Within EAM (force field), CsCl-type AlNi (uniaxial strain ε = +2% along [111]) is found to have a lowest optical phonon at the zone centre (negative if imaginary) of 299.4 cm⁻¹.

Within DFT (PBEsol), SnHfPb₂O₆ [P4/mmm] is found to have a volume of 13.7 Å³/atom.

Zn₃V [Pm3̄m] was studied in MACE-MPA-0 (machine-learned potential), where its longitudinal speed of sound in a polycrystal equals 5.438 km/s, its transverse speed of sound in a polycrystal equals 2.999 km/s and its elastic Debye temperature equals 412.4 K.

ordered PbS₀.₂Te₀.₈ [I4/mmm] was studied in GFN1-xTB (tight binding), where its bulk modulus equals 93 GPa.